First-principles data

formula	space group	system	method	remark	result
NiAl	Pm-3m	free-standing 3.06 nm thick (111) film, 37 atomic layers, both faces Al-terminated, 300 K, current along [10-1], by projection on atomic spheres	DFT-r2SCAN	-	ballistic conductance projected onto layer 7 from the top (Al), normalised to the total 0.5 %; ballistic conductance projected onto layer 8 from the top (Ni), normalised to the total 4.9 %; ballistic conductance projected onto layer 9 from the top (Al), normalised to the total 0.5 %; ballistic conductance projected onto layer 10 from the top (Ni), normalised to the total 4.9 %; ballistic conductance projected onto layer 11 from the top (Al), normalised to the total 0.5 %; ballistic conductance projected onto layer 12 from the top (Ni), normalised to the total 5.4 %
CoSi	No. 198	freestanding 0.62-nm-thick (110)-oriented thin film, 12 atomic layers, both faces Si-terminated and cut 0.58 Å above the next Co/Si layer, 300 K, current along [001], by projection on atomic spheres	DFT-r2SCAN	magnetic here, unlike the bulk, perhaps spuriously; functionals differ widely on its moments	ballistic conductance projected onto layer 7 from the top (Si), normalised to the total 1.0 %; layer-resolved ballistic conductance fraction (layer 8 from the top, mixed Co–Si plane) 8.8 %; ballistic conductance projected onto layer 9 from the top (Co), normalised to the total 11.9 %; ballistic conductance projected onto layer 10 from the top (Co), normalised to the total 7.0 %; layer-resolved ballistic conductance fraction (layer 11 from the top, mixed Co–Si plane) 19.3 %; ballistic conductance projected onto layer 12 from the top (Si), normalised to the total 4.1 %
ZrN	No. 225	suspended 0.78 nm diameter [100]-oriented nanowire, 18 atoms per repeat, as Zr9N9, 300 K, current along the wire, by projection on atomic spheres	DFT-r2SCAN	-	ballistic conductance fraction at undercoordinated sites 85.0 %
CoSi2	Fm-3m	free-standing 4.91 nm thick (111) film, 48 atomic layers, both faces Si-terminated and cut 0.77 Å above the next Co layer, 300 K, current along [10-1], by projection on atomic spheres	DFT-r2SCAN	-	ballistic conductance projected onto layer 13 from the top (Si), normalised to the total 0.6 %; ballistic conductance projected onto layer 14 from the top (Co), normalised to the total 4.5 %; ballistic conductance projected onto layer 15 from the top (Si), normalised to the total 0.6 %; ballistic conductance projected onto layer 16 from the top (Si), normalised to the total 0.6 %; ballistic conductance projected onto layer 17 from the top (Co), normalised to the total 4.7 %; ballistic conductance projected onto layer 18 from the top (Si), normalised to the total 0.6 %
Al	Fm-3m	free-standing 3.91 nm thick (111) film, 17 atomic layers, 300 K, current along [10-1], by projection on atomic spheres	DFT-r2SCAN	-	fraction of the ballistic conductance carried by layer 7 from the top 5.5 %; fraction of the ballistic conductance carried by layer 8 from the top 5.5 %; fraction of the ballistic conductance carried by layer 9 from the top 5.6 %
Ir	No. 225	freestanding 1.11-nm-thick (111)-oriented thin film, 5 atomic layers, with 7.8 F atoms/nm² adsorbed in an ordered layer on the top face, 300 K, current along [10-1], by projection on atomic spheres	DFT-r2SCAN	-	fraction of the ballistic conductance carried by the adsorbed F atoms 1.6 %; fraction of the ballistic conductance carried by layer 1 from the top 20.5 %; fraction of the ballistic conductance carried by layer 2 from the top 17.5 %; fraction of the ballistic conductance carried by layer 3 from the top 16.3 %; fraction of the ballistic conductance carried by layer 4 from the top 20.8 %; fraction of the ballistic conductance carried by layer 5 from the top 23.3 %
AlRh	No. 221	freestanding 2.32-nm-thick (110)-oriented thin film, 11 atomic layers, 300 K, current along [001], by projection on atomic spheres	DFT-r2SCAN	-	layer-resolved ballistic conductance fraction (layer 1 from the top, mixed Al–Rh plane) 15.1 %; layer-resolved ballistic conductance fraction (layer 2 from the top, mixed Al–Rh plane) 9.5 %; layer-resolved ballistic conductance fraction (layer 3 from the top, mixed Al–Rh plane) 7.4 %; layer-resolved ballistic conductance fraction (layer 4 from the top, mixed Al–Rh plane) 7.0 %; layer-resolved ballistic conductance fraction (layer 5 from the top, mixed Al–Rh plane) 7.3 %; layer-resolved ballistic conductance fraction (layer 6 from the top, mixed Al–Rh plane) 7.2 %
AlRu	No. 221	freestanding 0.75-nm-thick (100)-oriented thin film, 5 atomic layers, both faces Al-terminated, 300 K, current along [010], by projection on atomic spheres	DFT-r2SCAN	-	ballistic conductance projected onto layer 1 from the top (Al), normalised to the total 4.2 %; ballistic conductance projected onto layer 2 from the top (Ru), normalised to the total 44.9 %; ballistic conductance projected onto layer 3 from the top (Al), normalised to the total 1.9 %
NbAs	No. 109	freestanding 1.13-nm-thick (112)-oriented thin film, 10 atomic layers, unlike faces with the top one Nb-terminated, 300 K, current along [1-10], by projection on atomic spheres	DFT-r2SCAN	magnetic here, unlike the bulk, perhaps spuriously; functionals differ widely on its moments; very sensitive to the Fermi level	ballistic conductance projected onto layer 1 from the top (Nb), normalised to the total 38.5 %; ballistic conductance projected onto layer 2 from the top (As), normalised to the total 2.3 %; ballistic conductance projected onto layer 3 from the top (Nb), normalised to the total 12.6 %; ballistic conductance projected onto layer 4 from the top (As), normalised to the total 1.4 %; ballistic conductance projected onto layer 5 from the top (Nb), normalised to the total 8.8 %; ballistic conductance projected onto layer 6 from the top (As), normalised to the total 1.0 %
TiSi2	No. 70	freestanding 1.24-nm-thick (010)-oriented thin film, with a the shortest axis and c the longest, 18 atomic layers, both faces Si-terminated and cut 0.72 Å above the next Ti layer, 300 K, current along [100], by projection on atomic spheres	DFT-r2SCAN	-	ballistic conductance projected onto layer 1 from the top (Si), normalised to the total 2.3 %; ballistic conductance projected onto layer 2 from the top (Ti), normalised to the total 16.1 %; ballistic conductance projected onto layer 3 from the top (Si), normalised to the total 1.6 %; ballistic conductance projected onto layer 4 from the top (Si), normalised to the total 1.3 %; ballistic conductance projected onto layer 5 from the top (Ti), normalised to the total 12.0 %; ballistic conductance projected onto layer 6 from the top (Si), normalised to the total 1.2 %
NiSi	No. 62	freestanding 3.07-nm-thick (100)-oriented thin film, 48 atomic layers, both faces Si-terminated and cut 0.87 Å above the next Ni layer, 300 K, current along [010], by projection on atomic spheres	DFT-r2SCAN	-	ballistic conductance projected onto layer 1 from the top (Si), normalised to the total 1.5 %; ballistic conductance projected onto layer 2 from the top (Ni), normalised to the total 5.6 %; ballistic conductance projected onto layer 3 from the top (Ni), normalised to the total 4.7 %; ballistic conductance projected onto layer 4 from the top (Si), normalised to the total 0.8 %; ballistic conductance projected onto layer 5 from the top (Si), normalised to the total 1.1 %; ballistic conductance projected onto layer 6 from the top (Ni), normalised to the total 3.3 %
Mo3Si	No. 223	freestanding 0.43-nm-thick (110)-oriented thin film, 5 atomic layers, both faces Si-terminated, 300 K, current along [001], by projection on atomic spheres	DFT-r2SCAN	-	ballistic conductance projected onto layer 1 from the top (Si), normalised to the total 3.5 %; ballistic conductance projected onto layer 2 from the top (Mo), normalised to the total 29.1 %; ballistic conductance projected onto layer 3 from the top (Mo), normalised to the total 34.8 %